crystal & symmetry & system & theory & result & experiment \\
\hline
ScZrMn3Co & Cmc21 & - & DFT-r2SCAN & mean atomic volume 15.5 Å³ per atom & - \\
CaAl2TaS6 & P-1 & - & DFT-r2SCAN & mean atomic volume 23.7 Å³ per atom & - \\
TcO3 & Pnma & - & DFT-HSE06 & net magnetic moment μ 0.00 μB per atom & - \\
NaCdAs & Pnma & - & DFT-r2SCAN & rigidity modulus 23 GPa; E 58 GPa & - \\
TiCu3Au2 & P-1 & - & DFT-r2SCAN & net magnetic moment μ 0.00 μB per atom & - \\
Pt2Ga3Si(221) surface & Pn-3m & - & DFT-r2SCAN & surface energy γ 1.11 J/m² & - \\
Mn3(P2S6)S & P3m1 & - & r²SCAN+rVV10 & net magnetic moment μ 0.00 μB per atom & - \\
In3Te4Br & Cm & - & r²SCAN+rVV10 & mean atomic volume 36.1 Å³ per atom & - \\
V2(PO4)F & I4_1/amd & - & r²SCAN+U & net magnetic moment μ 0.00 μB per atom & - \\
Ni2SiO5 & P-1 & - & r²SCAN+U & mean atomic volume 11.5 Å³ per atom & - \\
MnRuO4 & P2_1/c & - & r²SCAN+U & ρ 6.12 g/cm³ & - \\
AuCrF7 & C2/c & - & r²SCAN+U+rVV10 & ρ 5.52 g/cm³; formation energy ΔE_cp relative to the most competing phases 41 meV atom⁻¹ & - \\
MnHfF6 & Fm-3m & - & DFT-HSE06 & calculated VBM–CBM gap 6.13 eV & - \\
ZrNbSi & Pnma & - & DFT-r2SCAN & enthalpy of formation -0.81 eV/atom & - \\
NiZrWN4 & Pnma & spin-restricted & DFT-r2SCAN & ρ 7.68 g/cm³; cohesive energy per atom 5.93 eV/atom; electronic DOS g(E_F) 0.508 per eV per atom & - \\
Fe2O3 & C2/m & - & r²SCAN+U & rigidity modulus 59 GPa; E 156 GPa & Fe2O3 (R-3c): shear modulus 91 GPa; Fe2O3 (hematite, R-3c): Young's modulus 200 GPa (approximate) \\
Mg3SbP & R3c & - & DFT-r2SCAN & mean atomic volume 23.4 Å³ per atom & - \\
NaSn & R-3m & - & DFT-r2SCAN & rigidity modulus 10 GPa; E 27 GPa & - \\
SmTc3B2 & P6/mmm & - & DFT-r2SCAN & ρ 9.23 g/cm³; formation energy ΔE_cp relative to the most competing phases 113 meV atom⁻¹; electronic DOS g(E_F) 0.58 per eV per atom & - \\
Co5Rh4Be3 & P4/mmm & - & DFT-r2SCAN & largest site-resolved magnetic moment 2.17 μ_B; saturation magnetic polarisation J_s 0.00 T; absolute value of the spin polarization at E_F 0.00 %; E(lowest non-FM order) − E(FM) -5 meV per magnetic atom & - \\
FeNi2 & Immm & double counting: fixed, kelvin: 600 & r²SCAN+DMFT at 600 K with a fixed double counting & relative DMFT spectral weight of the magnetic ions at the poorer gap edge (taken as 0 for no gap or a gap set by a wide band) 0.00 % & - \\
Mn2Te2Se & C2/c & - & r²SCAN+rVV10 & enthalpy of formation -0.50 eV/atom & - \\
CaB2O4 & P2_1/c & start: r²SCAN & G0W0@r²SCAN & smallest direct quasiparticle gap from G0W0 on top of r2SCAN 9.97 eV; difference between the direct and fundamental band gaps (G0W0 from r2SCAN) 0.00 eV & - \\
K7Na7Ta2Nb12O28 & P-3 & - & r²SCAN+rVV10 & mean atomic volume 11.6 Å³ per atom & - \\
Ga2NbO5 & P21/m & - & DFT-r2SCAN & calculated VBM–CBM gap 0.00 eV & - \\
ScZr2NbFe8 & P-4m2 & - & r²SCAN+rVV10 & ρ 7.40 g/cm³; formation energy ΔE_cp relative to the most competing phases 11 meV atom⁻¹; cohesive energy per atom 5.35 eV/atom; electronic DOS g(E_F) 0.64 per eV per atom & - \\
Mg5VO6 & C2/m & - & r²SCAN+U & E(lowest collinear) − E(spin spiral) 0.0 meV per magnetic atom; angular deviation δθ from collinearity for the nearest twisted spin pair in the magnetic spiral 0.00 degrees; turn angle per unit length of the magnetic spiral 0 ° per nm & - \\
Y4B3 & P-3m1 & - & DFT-r2SCAN & enthalpy of formation -0.35 eV/atom & - \\
Ti3S4F & C2/m & - & r²SCAN+rVV10 & mean atomic volume 16.7 Å³ per atom & - \\
Mg2(SO4)S & P222_1 & - & r²SCAN+rVV10 & ρ 2.64 g/cm³; formation energy ΔE_cp relative to the most competing phases 93 meV atom⁻¹; cohesive energy per atom 4.65 eV/atom & - \\
ordered Hg0.25Zn0.75Se & I-42m & - & DFT-HSE06 & calculated minimum direct band gap 1.67 eV & - \\
CsVF3 & P6_3/mmc & - & DFT-r2SCAN & enthalpy of formation -3.05 eV/atom & - \\